Calculated properties

cubic BaF2
functional: revPBE
zone-center TO phonon frequency: 146 cm⁻¹
expt.: zone-centre TO phonon = 184 cm⁻¹ (infrared absorption)